Q: What does HSE give for La4Co2PdAuC2 (I4/mmm) (remark: doubtful: the cell and its end members may not have kept one structure)?
A: The enthalpy of mixing ΔH_mix from the P4/mmm end members La₂CoPdC and La₂CoAuC is -1.185 meV per atom.